We ran r2SCAN+rVV10 on the 121Sb Mössbauer spectrum of CsSbBr₄ (P2₁/c) and found that its Sb Mössbauer isomer shift with respect to InSb is -7.32 mm/s, its eQV_zz(Sb) is 4.48 mm/s, its electric field gradient (EFG) Vzz at antimony nuclei is -10.2 ×10²¹ V/m² and its asymmetry parameter of the electric field gradient at Sb is 0.62.

When the 121Sb Mössbauer spectrum of Ti₅Si₂Sb (I4/mcm) is calculated with r²SCAN, the Sb Mössbauer isomer shift with respect to InSb is 2.40 mm/s, the eQV_zz(Sb) is -3.41 mm/s, the electric field gradient (EFG) Vzz at antimony nuclei is 7.77 ×10²¹ V/m² and the asymmetry parameter of the electric field gradient at Sb is 0.00.

We ran r²SCAN on the 121Sb Mössbauer spectrum of Ce₆Mg₂₃Sb (Fm3̄m) and found that its Sb Mössbauer isomer shift with respect to InSb is 0.88 mm/s and its eQV_zz(Sb) is -0.01 mm/s.

When the 121Sb Mössbauer spectrum of Na₂AuSbCl₆ (P1) is calculated with r2SCAN+rVV10, the Sb Mössbauer isomer shift with respect to InSb is -9.43 mm/s, the eQV_zz(Sb) is -2.51 mm/s, the electric field gradient (EFG) Vzz at antimony nuclei is 5.72 ×10²¹ V/m² and the asymmetry parameter of the electric field gradient at Sb is 0.83.

We ran r²SCAN on the 121Sb Mössbauer spectrum of Ti₂Pd₉Sb (P4/mmm) and found that its Sb Mössbauer isomer shift with respect to InSb is 0.79 mm/s, its eQV_zz(Sb) is -1.43 mm/s, its electric field gradient (EFG) Vzz at antimony nuclei is 3.27 ×10²¹ V/m² and its asymmetry parameter of the electric field gradient at Sb is 0.00.

We ran r²SCAN on the 121Sb Mössbauer spectrum of MgFe₂SbO₆ (P1) and found that its Sb Mössbauer isomer shift with respect to InSb is 7.41 mm/s, its eQV_zz(Sb) is 0.90 mm/s, its electric field gradient (EFG) Vzz at antimony nuclei is -2.06 ×10²¹ V/m² and its asymmetry parameter of the electric field gradient at Sb is 0.45.

We ran r²SCAN on the 121Sb Mössbauer spectrum of Sr₂CuSbS₅ (Cmc2₁) and found that its Sb Mössbauer isomer shift with respect to InSb is -1.05 mm/s, its eQV_zz(Sb) is 3.88 mm/s, its electric field gradient (EFG) Vzz at antimony nuclei is -8.86 ×10²¹ V/m² and its asymmetry parameter of the electric field gradient at Sb is 0.24.

We ran r²SCAN on the 121Sb Mössbauer spectrum of Ba₂BiSbO₆ (R3̄) and found that its Sb Mössbauer isomer shift with respect to InSb is 7.49 mm/s, its eQV_zz(Sb) is -0.05 mm/s, its electric field gradient (EFG) Vzz at antimony nuclei is 0.115 ×10²¹ V/m² and its asymmetry parameter of the electric field gradient at Sb is 0.00.

We ran r2SCAN+rVV10 on the 121Sb Mössbauer spectrum of Y₄Sb₂Te (I4̄2d) and found that its Sb Mössbauer isomer shift with respect to InSb is 1.81 mm/s, its eQV_zz(Sb) is -3.34 mm/s, its electric field gradient (EFG) Vzz at antimony nuclei is 7.62 ×10²¹ V/m² and its asymmetry parameter of the electric field gradient at Sb is 0.26.

We ran r²SCAN on the 121Sb Mössbauer spectrum of Fe₄BiSb₁₂ (Im3̄) and found that its Sb Mössbauer isomer shift with respect to InSb is -1.08 mm/s, its eQV_zz(Sb) is 8.80 mm/s, its electric field gradient (EFG) Vzz at antimony nuclei is -20.1 ×10²¹ V/m² and its asymmetry parameter of the electric field gradient at Sb is 0.73.

When the 121Sb Mössbauer spectrum of Ag5Sb (Amm2) is calculated with r²SCAN, the Sb Mössbauer isomer shift with respect to InSb is -2.73 mm/s, the eQV_zz(Sb) is -3.75 mm/s, the electric field gradient (EFG) Vzz at antimony nuclei is 8.56 ×10²¹ V/m² and the asymmetry parameter of the electric field gradient at Sb is 0.89.

When the 121Sb Mössbauer spectrum of SrPd₂SbAs (P4/nmm) is calculated with r²SCAN, the Sb Mössbauer isomer shift with respect to InSb is 1.26 mm/s, the eQV_zz(Sb) is -2.28 mm/s, the electric field gradient (EFG) Vzz at antimony nuclei is 5.19 ×10²¹ V/m² and the asymmetry parameter of the electric field gradient at Sb is 0.00.

We ran r²SCAN on the 121Sb Mössbauer spectrum of Ti₁₀GaSb₆ (P3̄1m) and found that its Sb Mössbauer isomer shift with respect to InSb is 2.01 mm/s, its eQV_zz(Sb) is -4.09 mm/s, its electric field gradient (EFG) Vzz at antimony nuclei is 9.34 ×10²¹ V/m² and its asymmetry parameter of the electric field gradient at Sb is 0.75.

When the 121Sb Mössbauer spectrum of K₄CuAgSb₂ (C2/m) is calculated with r2SCAN+rVV10, the Sb Mössbauer isomer shift with respect to InSb is 1.28 mm/s, the eQV_zz(Sb) is -3.50 mm/s, the electric field gradient (EFG) Vzz at antimony nuclei is 7.97 ×10²¹ V/m² and the asymmetry parameter of the electric field gradient at Sb is 0.39.

We ran r2SCAN+rVV10 on the 121Sb Mössbauer spectrum of Ca₅GeSb₂ (Pnma) and found that its Sb Mössbauer isomer shift with respect to InSb is 1.48 mm/s, its eQV_zz(Sb) is -2.09 mm/s, its electric field gradient (EFG) Vzz at antimony nuclei is 4.77 ×10²¹ V/m² and its asymmetry parameter of the electric field gradient at Sb is 0.68.

We ran r2SCAN+rVV10 on the 121Sb Mössbauer spectrum of Ca3Sb2Te2S4 (R-3m) and found that its Sb Mössbauer isomer shift with respect to InSb is -7.35 mm/s, its eQV_zz(Sb) is -0.24 mm/s, its electric field gradient (EFG) Vzz at antimony nuclei is 0.54 ×10²¹ V/m² and its asymmetry parameter of the electric field gradient at Sb is 0.00.